Calculated properties

formula	symmetry	method	result
MgS$_{2}$Zr	P4/mmm, tetragonal	r²SCAN	density 4.13 g/cm³; energy above competing phases 282 meV/atom; cohesive energy 4.81 eV/atom; states at Fermi level 0.34 per eV per atom
NaBrCl4	P4/mbm	HSE	theoretical least direct gap 3.02 eV